Computed values

[r2SCAN+D3(BJ)] TaW2MoS8 (Cm), P substituting for S (site 1 of 8), 1 in 32: substitution energy E_sub = 1.93 eV
[PET-OMAD-S (machine-learned potential)] Pt₂Cd₂SiGe (Pmc2₁, #26) (remark: doubtful: it relaxed to a cell whose proportions differ from the given one's by over 8%): formation energy = -0.39 eV atom⁻¹
[PBEsol] Al₅NiCo₄ (110) (P4/mmm, #123), 8.0 Å thin film: work function φ = 4.91 eV
[LDA] Heusler InCu₂Y (110), 6.9 Å thin film: N(E) within ~0.2 eV of EF = 0.627 states/eV per atom